Computed values

compound & symmetry & method & result \\
\hline
Ba2PdUS5 & Cmc21 & r2SCAN+rVV10 & site moments (Pd) -0.12 μB; site moments (U) 1.52 μB \\
Sc3Ni2Ir & P4/mmm & r²SCAN & interband ε2 (0.5 eV) 37; interband ε2 (0.75 eV) 44; interband ε2 (1 eV) 31; interband ε2 (1.25 eV) 19; interband ε2 (1.5 eV) 13; interband ε2 (2 eV) 8.1 \\
CsRbPbBr4 & I4mm & r2SCAN shifted to the HSE06 gap with spin–orbit coupling & calculated onset above band gap 0.00 eV; onset of direct absorption at 10 per μm 3.21 eV; direct absorption at 589 nm 4.5 per μm; efficiency of an ideal solar cell 0.5 μm thick by direct absorption 24.7 % \\
NiPd2Zn4 & I4/mmm & r²SCAN & absorption of a small sphere in water (400 to 700 nm) 26 μm²/μm³; absorption of a small sphere in water (700 to 1350 nm) 4.6 μm²/μm³ \\
V2WMoC3 & Cm & r²SCAN & absorption of a small sphere in water (400 to 700 nm) 12 μm²/μm³; absorption of a small sphere in water (700 to 1350 nm) 4.2 μm²/μm³ \\
SrAgSi2 & Cmcm & r²SCAN & nearest neighbours (Si–Si) 2.35 Å; nearest neighbours (Ag–Si) 2.59 Å; nearest neighbours (Sr–Si) 3.26 Å \\
La2Rh3PtSn4 & P-4m2 & r²SCAN & unscreened plasma energy of free electrons 4.05 eV; least unscreened plasma energy over polarisations 2.63 eV; lowest plasmon 13.55 eV; plasmonic quality −ε1/ε2 at 633 nm 0.01; sunlight absorbed by an opaque piece 43 %; daylight through a 10 nm film 35 % \\
Ca3Ni4Al2 & C2/m & r²SCAN & permittivity at 633 nm (ε1) -4.8; permittivity at 633 nm (ε2) 13 \\
Dy2O2(SO4) (dysprosium oxysulfate) & C2/c & r2SCAN shifted to the HSE06 gap & refractive index at long wavelengths 1.85; electronic permittivity 3.43; refractive index at 589 nm 1.87; birefringence at long wavelengths 0.052; birefringence at 589 nm 0.056; Abbe number 62 \\
Sr2N2S & C2/c & r²SCAN & nearest neighbours (N–N) 1.25 Å; nearest neighbours (Sr–N) 2.48 Å; nearest neighbours (Sr–S) 2.97 Å \\
CsPbAsBr6 & P312 & HSE06 & calculated least direct gap 3.64 eV; calculated band gap with spin-orbit coupling 3.34 eV; calculated least direct gap with spin-orbit coupling 3.41 eV \\
NbVRh6 & P4/mmm & r²SCAN & colour CIELAB (L*) 87; colour CIELAB (a*) -2; colour CIELAB (b*) 1; colour CIELAB (C*) 2 \\
C38H32F2N2Si2 & P-1 & r2SCAN+rVV10 & formation energy -0.10 eV per atom \\
SrBiPuO6 & P-31c & r²SCAN & nearest neighbours (Pu–O) 2.01 Å; nearest neighbours (Bi–O) 2.34 Å; nearest neighbours (Sr–O) 2.56 Å \\
Y2Pd2Pb & P4/mbm & r²SCAN & states at the Fermi level per eV per atom of its element (Y 4d) 0.70; states at the Fermi level per eV per atom of its element (Pd 4d) 0.12; states at the Fermi level per eV per atom of its element (Pb 6s) 0.028; states at the Fermi level per eV per atom of its element (Pb 6p) 0.39 \\
C12H21ClO3Sn2 & P-1 & HSE06 & calculated band gap 5.35 eV \\